DFT results

Within PBE, the neutral silicon vacancy in TiSiGe in No. 13 (relative to the pure elements, supercell of 24 atoms) (remark: doubtful: it includes the strain energy of another functional's geometry) is found to have an E_form of 1.90 eV. Within PBE, the molybdenum tetraboride (110) surface in No. 71 (15.2 Å thick film) is found to have an electron work function of 5.05 eV. Ni substituting for Li in LiSrTiH6 in F-43m (1 in 4) was studied in PBE (remark: doubtful: the moment doesn't fit the electron count, so bands are partly filled on this k-mesh), where its total spin moment per cell equals 6.417 μB and its largest on-site spin moment equals 1.011 μB. the TiTaSi2 (100) surface in No. 71 (5.4 Å thick film) was studied in PBEsol (remark: doubtful: it includes the strain energy of another functional's geometry), where its surface energy σ equals 2.32 J/m2. Within MACE-MPA-0 (machine-learned potential), a silicon dopant on a gallium site (site 2 of 2) in In2Ga2As3Sb in No. 160 (1/8 substitution) is found to have a substitution energy of 1.08 eV. The (010) surface of InGa2N3 in Cm (10.0 Å film) was studied in HSE06@PBE, where its computed minimum vertical band gap equals 1.774 eV. InGaBAl3P6 in No. 8 was studied in PBEsol, where its volume equals 19.5 Å3/atom. A gallium dopant on an iron site in FeCoSi4 in No. 166 (1/4 substitution) was studied in PBE, where its DOS near EF (about ±0.4 eV) equals 0.419 states/eV per atom.